DFT results

DFT (r2SCAN) gives scandium(III) telluride [Fddd, orthorhombic] a shear modulus G of 26 GPa and a Young's modulus of elasticity of 64 GPa. DFT (r2SCAN) gives the (112) face of lithium lanthanum vanadium oxide Li₂LaV₂O₆ [P4/mmm, tetragonal] an electron work function of 2.92 eV. PBEsol+DMFT at 600 K with a fixed double counting, paramagnetic gives the iron boride Fe₃B₅ [P2₁/m, monoclinic] (double counting: fixed, bands: pbesol, kelvin: 600) a theoretical paramagnetic-phase band gap from dynamical mean-field theory of 0.0 eV, a m*/m_band (DMFT) of 2.27, a γ_DMFT per f.u. of 49.2 mJ/(mol K²), a largest screened local moment along one axis from paramagnetic DMFT of 1.03 Bohr magnetons and a max. local √⟨m_z²⟩ (DMFT) of 1.93 Bohr magnetons. DFT (r2SCAN) gives ZnY₂GeO₆ [P1̄, triclinic] a heat of formation of -2.85 eV atom⁻¹. DFT (r2SCAN) predicts that Fe₂Ru₃RhSn₂ intermetallic [Pn3̄m, cubic] has a cell volume per atom of 14.8 Å3/atom. r2SCAN+rVV10 predicts that CuTiO₅Te [P2₁/c, monoclinic] has a maximum local magnetic moment of 0.64 Bohr magnetons and an E(lowest non-FM order) − E(FM) of -17 meV per magnetic atom. r2SCAN+rVV10 gives the nickel titanium telluride NiTiTe₄ [P2₁/m, monoclinic] a cell volume per atom of 25.9 Å3/atom. DFT (r2SCAN) gives the aluminum tantalum nitride AlTa₃N₆ [C2/m, monoclinic] a heat of formation of -1.27 eV atom⁻¹. r2SCAN+U gives the copper cobalt oxide CuCo₂O₃ [P6₃mc, hexagonal] a shear modulus G of 55 GPa and a Young's modulus of elasticity of 146 GPa. DFT (r2SCAN) gives MgS [F-43m] a shear modulus G of 21 GPa and a Young's modulus of elasticity of 57 GPa. DFT (r2SCAN) predicts that the barium strontium arsenide BaSr₅As₃ [Fmmm, orthorhombic] has a density of 4.35 g cm⁻³, an E_compound − E_competing phases of 83 meV/atom, an E_coh of 3.23 eV atom⁻¹ and a total DOS at the Fermi energy of 0.29 per eV per atom. DFT (r2SCAN) gives the sodium iron nitride NaFe₄N₄ [I4/m, tetragonal] a maximum local magnetic moment of 3.01 Bohr magnetons, a magnetic polarization J of 0.00 T, a magnitude of the spin polarisation P at the Fermi energy of 0.00 % and an E(lowest non-FM order) − E(FM) of -407 meV per magnetic atom. r2SCAN+rVV10 predicts that the (201) face of YCuAu₂ intermetallic [Pmmn, orthorhombic] has an electron work function of 4.04 eV. r2SCANh predicts that NdCN₂F [P6̄m2, hexagonal] (remark: 4f moments left out) has a magnetic moment of 0.00 Bohr magnetons per atom. DFT (r2SCAN) predicts that Mn2FeF6 [P42/mnm] has a heat of formation of -2.72 eV atom⁻¹. DFT (r2SCAN) gives SrCaSc2O5 [P4/mmm] a cell volume per atom of 13.7 Å3/atom. DFT (r2SCAN) gives the (021) surface of Ba2Si(BF4)2F6 [C2/m] a surface energy per unit area of 0.34 J m⁻². DFT (r2SCAN) predicts that PdHfF6 [R-3] has a cell volume per atom of 15.2 Å3/atom. r2SCAN+rVV10 gives SnLaSbO₆ [P312, trigonal] a cell volume per atom of 14.2 Å3/atom. DFT (r2SCAN) predicts that CrScFeYN₄ [P2₁/m, monoclinic] has a density of 5.58 g cm⁻³, an E_compound − E_competing phases of 126 meV/atom and an E_coh of 5.60 eV atom⁻¹. DFT (r2SCAN) predicts that the (112̄0) face of titanium cobalt gallium germanide Ti₃Co₃GaGe₂ [P6̄2m, hexagonal] has a surface energy per unit area of 2.36 J m⁻². DFT (r2SCAN) predicts that the (112) face of MnCoAl₂ intermetallic [I4/mmm, tetragonal] has an electron work function of 4.62 eV. DFT (r2SCAN) predicts that Fe₃IrCd intermetallic [P4/nmm, tetragonal] has a cell volume per atom of 14.1 Å3/atom. DFT (r2SCAN) predicts that the iron gallium boride FeGaB [Pmmm, orthorhombic] has a heat of formation of -0.08 eV atom⁻¹.